First-principles data

Task: estimate the r²SCAN+D3(BJ) result for C6Al2Cl10N2S4 [P-1] (-2% uniaxial strain along [001]) (remark: doubtful).
Answer: hole mass (harmonic mean over directions) 2.638 m_e